Q: What does r2SCAN give for an O atom (bonded to 3 In; 3.98 Å from the defect) at interstitial H (charge +1; as a hydroxyl; nearest metals In at 2.6 Å, Ga at 2.7 Å, In at 2.7 Å, In at 3.3 Å and In at 3.4 Å) in amorphous In-Ga-Zn-O (In:Ga:Zn = 10:1:1) (remark: not checked against measurements; a learned potential made the glass; includes a lasting rearrangement of the glass; without the cell's charged background, about 0.2 eV higher per unit of positive charge; with the core hole its sign may differ)?
A: The initial-state O 1s core-level shift (CLS) from the mean O binding energy in the defect-free film is -0.37 eV and the defect-induced initial-state shift in the O 1s binding energy of the same atom is 0.10 eV.

Q: What does r2SCAN+rVV10 give for the reaction La-O + HCl → La-Cl + H-O of one molecule with one La-O bond in amorphous LaAlO3 (at one 2.28 Å bond picked for a low transition state, with the attacked La bonded to 6 O, and the leaving O to 3 La at angles of 103° and 114° to the bond, in the product) (remark: a learned potential made the glass; other bonds change too; the molecule falls apart with no barrier; the attacked bond doesn't fully break)?
A: The Bader charge on the attacked La atom is 2.13 e, the leaving O Bader charge is -1.33 e, the net atomic charge of the molecule's Cl from Bader analysis is -0.79 e and the Bader effective charge of the H atom that undergoes transfer is 0.58 e.